First-principles data

Li4Sr3CaGa3AlN8 (Pm)
functional: an estimate of Ce³⁺'s light (r2SCAN+U ΔSCF and a learned potential's force constants)
estimated ΔE_Stokes(Ce³⁺): 0.27 eV
predicted full width at half maximum of each of the two Ce³⁺ emission sub-bands at room temperature: 216 meV